Simulation summary

Formula; Space group; System; Functional; Remark; Result
amorphous Ga-Zn oxide (Ga:Zn = 1:1); -; "O atom (bonded to 1 Ga and 2 Zn; 3.57 Å from the defect) at an O vacancy holding one H (charge +1; as H on metal; the missing O was bonded to 2 Ga and 1 Zn; nearest metals Ga at 1.5 Å, Ga at 2.1 Å, Zn at 2.3 Å, Ga at 3.3 Å and Ga at 3.4 Å)"; HSE06 on r2SCAN geometries; "such values missed their lab check; a learned potential made the glass"; quadrupole coupling C_Q of ¹⁷O 5.38 MHz
Ta diffusion along the Σ13 (31-40)[0001] symmetric tilt grain boundary in hcp Ru; -; -; RPBE; the same calculation in r2SCAN missed its lab check; "energy of the substitutional Ta above the most stable state of Ta there 0.00 eV; energy of the pair of substitutional Ta and a vacancy on Ru sites above the most stable state of Ta there 1.38 eV; energy of the Ta interstitial or interstitialcy above the most stable state of Ta there 1.99 eV"
an O vacancy near the interface of SiO2 on the polar faces of 4H-SiC (model 3); -; 1.1 Å into the amorphous SiO2 from interface 1, the Si face, (0001), of 4H-SiC against SiO2, at a site bonded to 2 Si; HSE; "one site in one model; one charge is only metastable; this method missed its lab check"; "transition level above valence band of 4H-SiC (0/-1) 3.54 eV; transition level below conduction band of 4H-SiC (0/-1) -0.41 eV; transition level above valence band of amorphous SiO2 (0/-1) 6.10 eV; transition level below conduction band of amorphous SiO2 (0/-1) 1.37 eV"
Zr–N bond cleavage in ZrF3-NH2 (a cluster model of an oxidized zirconium nitride surface) by HCl in aqueous solution; -; with 3 extra waters treated explicitly, 1 mol L⁻¹ preassembled etchant, metal first coordinates the incoming group; r2SCAN-D4/SMD//B3LYP-D4; "this method missed its lab check; includes the metal's uptake of water; the metal may hold too few waters"; "Gibbs energy of the reactant complex relative to the separated reactants (25 °C) -163.0 kJ/mol; Gibbs energy of the first transition state relative to the separated reactants (Zr-Cl forms, 25 °C) -130.5 kJ/mol; Gibbs energy of the intermediate relative to the separated reactants (with the bond whole and a new group other than water on the metal, 25 °C) -158.6 kJ/mol; Gibbs energy of the second transition state relative to the separated reactants (Zr-N breaks and H transfer, 25 °C) -116.3 kJ/mol; Gibbs energy of the product complex relative to the separated reactants (25 °C) -171.6 kJ/mol"
orthorhombic PbZrO3; Pbam; Bi at the Pb position, 4h lattice site, first shell of 8 O atoms, mean neighbour separation 2.73 Å; r²SCAN; -; "unpaired electrons (charge +3) 0.0; unpaired electrons (charge +1) 0.0; unpaired electrons (charge -5) 0.0"
gas-phase ligand-exchange reaction RuF5 + TiCl4 → RuClF4 + TiCl3F; -; -; ωB97X-D3(BJ); -; "Ru-F distance (reacting bond in the first reactant) 1.83 Å; Ru-F Mayer bond order (reacting bond in the first reactant) 0.89; Hirshfeld charge on the Ru in the first reactant 1.02 e; Ti-Cl distance (reacting bond in the second reactant) 2.16 Å; Ti-Cl Mayer bond order (reacting bond in the second reactant) 1.20; Hirshfeld charge on the Ti in the second reactant 0.42 e"
OH-terminated α-cristobalite SiO2(101) bearing 4.9 single Si–OH groups per square nanometer; -; "O atom (in C10H10O3Y; bonded to O and C; one of 2 alike) of the adsorbed product of the step O-Y(C5H5)2* + O3 → O-Y(C5H5)(C5H5O3)* (earlier: YCp3 binds at O-H and loses Cp as CpH), areal coverage of 0.61 per square nanometer"; r2SCAN+rVV10; the product may have lower forms; "bond length O-O 1.43 Å; bond length O-C 1.45 Å; height above the adsorbate-free surface's top heavy atom 1.4 Å"
an extra Be atom in organosilicate glass (SiCOH) with CH2 as a quarter of its bridges; -; charge +2, mean over cells' lowest sites; r²SCAN; the glass is a bond-switching model; "Bader charge of Be 1.77 e; net spin moment 0.0 μB"
amorphous In-Ga-Zn-O (In:Ga:Zn = 1:3:6); -; "O atom (bonded to 1 Ga and 3 Zn; 2.99 Å from the defect) at an O vacancy (charge 0; the missing O was bonded to 4 Zn; nearest metals Zn at 1.6 Å, Zn at 1.8 Å, Zn at 1.9 Å, Zn at 2.6 Å and Ga at 3.5 Å)"; HSE06 on r2SCAN geometries; "such values missed their lab check; a learned potential made the glass"; quadrupole coupling C_Q of ¹⁷O 4.15 MHz
(0001) surface of β-Si3N4 covered with NH2 (6.0 nm⁻²) and NH (6.0 nm⁻²); -; "reaction N-H* + SiH3(NsBu2) → N-SiH3* + HNsBu2 (first ligand exchange; NsBu2 = di-sec-butylamido), lateral cell size 1.50 nm²"; transition-state theory on HSE06-D3(BJ)//r2SCAN+rVV10; r2SCAN+rVV10 missed its lab check on barriers; "log10 of the rate constant of crossing the barrier in s⁻¹ (from the adsorbed state, 100 °C) -4.7; log10 of the rate constant of crossing the barrier in s⁻¹ (from the adsorbed state, 200 °C) -1.1; log10 of the rate constant of crossing the barrier in s⁻¹ (from the adsorbed state, 300 °C) 1.2; log10 of the rate constant of crossing the barrier in s⁻¹ (from the adsorbed state, 400 °C) 2.9"
Si0.5Ge0.5(100)-(2×1) with the dangling bond of every dimer atom saturated by one H; -; "C atom (in C4H9O; bonded to 3 H and C; one of 3 alike) of reacted tBuOH (split into C4H9O (on Si) and H (on Ge)), areal coverage of 0.82 per square nanometer"; HSE06 ΔSCF on r2SCAN+rVV10 geometries; "one random arrangement of the alloy; other products may be lower"; core-level C 1s binding energy (from the vacuum level of the adsorbate-free surface, calibrated to one measured line) 289.49 eV
dissociation of adsorbed Ta(CH3)3Cl2 into adsorbed Ta(CH3)3Cl and Cl on the H-covered, Si-terminated TaSi2(10-12) surface (13.8 H nm⁻²); -; lateral cell area: 1.53 nm²; RPBE//rev-vdW-DF2; "the surface itself rearranges; it binds differently on the clean surface"; energy of the transition state less that on the clean surface, both relative to the gas 0.53 eV
potassium interstitial in amorphous ZnSnO3; -; charge state +1, averaged over the lowest-energy site in each cell; r²SCAN; "this method missed its lab check; a learned potential made the glass"; distance from K to its nearest atom 2.46 Å
InGaZnO4 (amorphous, surface OH: 6.9 nm⁻²); -; "band of the bend of OH bonded to Ga and In (mixed with the C-C stretch of CH3 bonded to C; the higher in wavenumber of 2 such; 2 modes per cell) at the reacting site after the step O-H* + Si(OEt)4 → O-Si(OEt)3* + EtOH, A_cell = 1.2 nm²"; GGA-PBEsol; "not checked against measurements; one small patch, and a learned potential made the glass; the product may have lower forms"; infrared intensity (per cell, field normal to the surface) 4.6 km/mol
amorphous In-Ga-Zn oxide (In:Ga:Zn = 2:1:3); -; "O atom (neighbours Ga at 1.86 Å (which has 4 O), Zn at 2.00 Å (4 O), In at 2.17 Å (6 O), In at 2.57 Å (4 O); 3.58 Å from the defect) at an O vacancy holding one H (charge -1; as H on metal; the missing O was bonded to 1 In and 2 Zn; nearest metals Zn at 1.2 Å, In at 1.8 Å, Zn at 2.0 Å, Zn at 3.2 Å and Zn at 3.3 Å)"; HSE06 ΔSCF on r2SCAN geometries; "not checked against measurements; a learned potential made the glass; it may ionize in a larger cell; metals trap two of the electrons, and in HSE06 such forms are almost never as stable as charge +1; without the cell's charged background, about 0.2 eV higher per unit of positive charge"; core-level O 1s binding-energy shift (relative to its element's mean in the defect-free film) -0.03 eV
cubic diamond (C); -; pair made of a H interstitial and a substitutional Si atom, total spin moment of 1 μB in the 0 charge state and 0 μB in the -1 charge state, with a metastable structure in the -1 charge state; r²SCAN; "the pair isn't bound at some charges; such energies were too low in their lab check"; "vertical emission energy if radiative (electron capture at charge 0) 0.97 eV; vertical photoionization energy (electron release from charge -1) 1.24 eV; vertical emission energy if radiative (hole capture at charge -1) 3.12 eV; vertical photoionization energy (hole release from charge 0) 3.39 eV"